Computed values

* gas-phase ion-pair formation e⁻ + P(NMe2) → P⁻ + NMe2⁺ (rearranged) + e⁻: r2SCAN-D4//ωB97X-D3(BJ) (remark: not checked against measurements) thermochemical threshold at 0 K 7.89 eV
* gas-phase dissociative ionization e⁻ + SiMe3(NHtBu) → SiMe2(NHtBu) + CH3⁺ + 2 e⁻: CCSD(T)//ωB97X-D3(BJ) (remark: not checked against measurements) thermochemical threshold at 0 K 13.69 eV